compound & symmetry & case & theory & result \\
\hline
Y$_4$Zr$_3$O$_{12}$ & #2 & (031) facet, outermost layer ZrO$_2$, subsurface Y$_4$ZrO$_8$ & r2SCAN meta-GGA & outer atoms move out from slab middle (Zr) -0.33 Å \\
AgC$_2$S$_2$O$_6$F$_6$ & #2 & (001) facet, outermost layer 2 F, subsurface F & r²SCAN+rVV10 & outer atoms move out from slab middle (F) 0.00 Å \\
Sr$_2$SnGeTe$_4$ & #10 & (111) facet, outermost layer Sr$_2$SnGeTe$_4$, subsurface Sr$_2$SnGeTe$_4$ & r²SCAN+rVV10 & outer atoms move out from slab middle (Sn) -0.12 Å; outer atoms move out from slab middle (Ge) -0.29 Å \\
full-Heusler Cu$_2$MnSn & - & (111) facet, outermost layer a half-occupied layer of Sn, subsurface Cu & r2SCAN meta-GGA & outer atoms move out from slab middle (Sn) -0.08 Å \\
FeSiB & C2/m & (11-1) surface, ending in Si over B & r2SCAN meta-GGA & outer atoms move out from slab middle (Si) 0.00 Å \\
NaCl-type BaO & - & (100) facet, outermost layer BaO, subsurface BaO & r2SCAN meta-GGA & outer atoms move out from slab middle (O) -0.18 Å; outer atoms move out from slab middle (Ba) -0.03 Å \\
Y$_4$Hf$_3$O$_{12}$ & #2 & (001) facet, outermost layer 2 O, subsurface Hf & r2SCAN meta-GGA & outer atoms move out from slab middle (O) -0.03 Å \\
langasite-type La$_3$Zn$_3$Ge$_2$SbO$_{14}$ & - & (10-10) facet, outermost layer O, subsurface La & r2SCAN meta-GGA & outer atoms move out from slab middle (O) -0.11 Å \\
Gd$_8$Sn$_3$O$_8$ & #12 & (100) facet, outermost layer a half-occupied layer of Sn, subsurface O & r2SCAN meta-GGA & outer atoms move out from slab middle (Sn) -0.05 Å \\
Ba$_8$PtAu$_2$ & #12 & (110) facet, outermost layer Ba, subsurface Ba and Au & r2SCAN meta-GGA & outer atoms move out from slab middle (Ba) -0.20 Å \\
Al(OH)$_2$I·2H$_2$O & #15 & (010) facet, outermost layer 2 H, subsurface 2 O & r²SCAN+rVV10 & outer atoms move out from slab middle (H) -0.26 Å \\
Heusler Ni$_2$CuSn & - & (111) facet, outermost layer a half-occupied layer of Cu, subsurface Ni & r2SCAN meta-GGA & outer atoms move out from slab middle (Cu) -0.28 Å \\
BeSnSb$_2$ & #122 & (110) facet, outermost layer Sb, subsurface BeSn & r²SCAN+rVV10 & outer atoms move out from slab middle (Sb) 0.11 Å \\
Nb2PdSe2S4 & C2/m & (20-1) surface, ending in S over Se & r²SCAN+rVV10 & outer atoms move out from slab middle (S) 0.01 Å \\
Pt$_2$ZnAl & #123 & (102) facet, outermost layer Pt$_2$ZnAl, subsurface Pt$_2$ZnAl & r2SCAN meta-GGA & outer atoms move out from slab middle (Zn) 0.12 Å; outer atoms move out from slab middle (Al) 0.03 Å \\
HfTi2N2 & Immm & (103) surface, ending in Ti over HfN2 & r2SCAN meta-GGA & outer atoms move out from slab middle (Ti) -0.14 Å \\
La$_4$N$_2$Se$_3$ & #15 & (110) facet, outermost layer Se, subsurface La & r²SCAN+rVV10 & outer atoms move out from slab middle (Se) -0.02 Å \\
Pd$_3$B & #182 & (10-10) facet, outermost layer a half-occupied layer of Pd, subsurface Pd$_2$B & r2SCAN meta-GGA & outer atoms move out from slab middle (Pd) -0.18 Å \\
BiRu$_2$O$_6$ & #162 & (0001) facet, outermost layer a half-occupied layer of Bi, subsurface 3 O & r2SCAN meta-GGA & outer atoms move out from slab middle (Bi) -0.36 Å \\
TlPrTe$_2$ & #166 & (0001) facet, outermost layer a half-occupied layer of Tl, subsurface Te & r²SCAN+rVV10 & outer atoms move out from slab middle (Tl) -0.38 Å \\
Bi$_3$SbTe$_6$ & #166 & (0001) facet, outermost layer 4 Te, subsurface Bi$_3$Sb & r²SCAN+rVV10 & outer atoms move out from slab middle (Te) 0.00 Å \\
Cs$_3$Y$_2$Br$_9$ & #167 & (10-11) facet, outermost layer Br (out of CsBr$_2$), subsurface Br, CsBr (out of CsBr$_2$) and Y & r²SCAN+rVV10 & outer atoms move out from slab middle (Br) -0.03 Å \\
TmIrSn & #189 & (10-10) facet, outermost layer Tm, subsurface Ir & r2SCAN meta-GGA & outer atoms move out from slab middle (Tm) -0.20 Å \\
CaTa2O6 & C2/m & (010) surface, ending in CaTa2O6 over CaTa2O6 & r2SCAN meta-GGA & outer atoms move out from slab middle (Ca) -0.25 Å; outer atoms move out from slab middle (Ta) -0.09 Å \\
antipolar orthorhombic ZrO$_2$ & - & (010) facet, outermost layer O, subsurface Zr, O and O & r2SCAN meta-GGA & outer atoms move out from slab middle (O) -0.01 Å \\
Mg$_5$AgIn$_4$ & #123 & (001) facet, outermost layer a half-occupied layer of Mg, subsurface In, Mg, In, Mg and Ag & r2SCAN meta-GGA & outer atoms move out from slab middle (Mg) -0.48 Å \\
CsCl-type HoCd & - & (110) facet, outermost layer HoCd, subsurface HoCd & r2SCAN meta-GGA & outer atoms move out from slab middle (Cd) -0.05 Å; outer atoms move out from slab middle (Ho) -0.03 Å \\
BaNd$_2$CoS$_5$ & #140 & (102) facet, outermost layer Nd, subsurface S & r2SCAN meta-GGA & outer atoms move out from slab middle (Nd) -0.38 Å \\
Th$_2$Ga & #140 & (101) facet, outermost layer Th, subsurface Ga & r2SCAN meta-GGA & outer atoms move out from slab middle (Th) -0.17 Å \\
BaPt$_2$Sb$_2$ & #12 & (110) facet, outermost layer Pt, subsurface BaPtSb & r2SCAN meta-GGA & outer atoms move out from slab middle (Pt) -0.48 Å \\
Sr$_2$W$_2$N$_5$ & #12 & (010) facet, outermost layer Sr$_2$W$_2$N$_5$, subsurface Sr$_2$W$_2$N$_5$ & r2SCAN meta-GGA & outer atoms move out from slab middle (Sr) 0.00 Å; outer atoms move out from slab middle (W) -0.19 Å \\
Sn$_4$Te$_3$Se & #65 & (001) facet, outermost layer a half-occupied layer of Sn$_2$Te$_2$, subsurface Sn$_2$TeSe & r²SCAN+rVV10 & outer atoms move out from slab middle (Sn) -0.43 Å; outer atoms move out from slab middle (Te) 0.02 Å \\